sapphire (aluminium oxide), Ge_Al center by G0W0 from r²SCAN + r²SCAN relaxation energies (remark: a charge may not be stable; the host's gap may be too narrow; not converged with the cell's size; not checked against measurements) => (2-/-) charge transition level above the VBM 8.98 eV
Na-for-Sn substitution in a freestanding 1T-phase SnS₂ monolayer by r²SCAN+rVV10 (remark: the same atoms are lower as another defect; such values missed their lab check) => (-/0) charge transition level above the VBM 1.24 eV, (-/0) charge transition level below the CBM 0.71 eV, ε(0/-1) − E_vac -5.87 eV